crystal, space group, system, method, remark, result, lab value
α-SrSiO3, C2/c, -, r2SCAN+D3(BJ)-ATM, doubtful: it includes the strain energy of another functional's geometry, enthalpy of formation -3.3 eV/atom, "formation enthalpy = -390.09 kcal/mol, or -3.3832 eV/atom (298 K)"
Al4As4InP, "R3m, No. 160", "selenium dopant on an arsenic site (site 3 of 4), substituted fraction x = 1/16", DFT (PBEsol), -, substitution energy 0.2 eV, -